First-principles data

1. α-quartz SiO2 (P3221), B on Si's site next to Sn on Si's site, charge 0, spin 1/2, about C1 symmetry, nucleus: B with 4 O at 1.40 to 1.50 Å, part of the defect, 1.5 Å from the atom with the most spin: DD-PBE0 on HSE06 geometries ¹¹B isotropic HFCC -23.0 MHz, dipolar hyperfine coupling T of ¹¹B (A∥ = a$_{iso}$ + 2T) -2.60 MHz, e²qQ/h for ¹¹B 1.28 MHz, spin-up minus spin-down electron count in the atom's Voronoi cell -0.020 electrons
2. h-BN (P6$_{3}$/mmc, hexagonal), B vacancy defect (VB), at the measured lattice, charge -1, spin 1, about D3h symmetry, nucleus: B with 3 N at 1.44 to 1.45 Å, 3.3 Å from the atom with the most spin, mean of 6 alike: DD-PBE0 on HSE06 geometries ¹¹B isotropic HFCC 0.02 MHz, dipolar hyperfine coupling T of ¹¹B (A∥ = a$_{iso}$ + 2T) 0.36 MHz, e²qQ/h for ¹¹B 3.75 MHz, spin-up minus spin-down electron count in the atom's Voronoi cell -0.001 electrons
3. 4H-SiC (P63mc), B on C's site next to a vacancy of C, 4H polytype, charge 0, spin 1/2, on the quasi-cubic site of C and the quasi-cubic site of C, about C1 symmetry, nucleus: B with 4 Si at 1.92 to 1.96 Å, part of the defect, 3.53 Å from the atom with the most spin: DFT-HSE06 (remark: in a test radical the isotropic part was over 25% off the all-electron value) ¹¹B isotropic HFCC -2.02 MHz, dipolar hyperfine coupling T of ¹¹B (A∥ = a$_{iso}$ + 2T) 0.79 MHz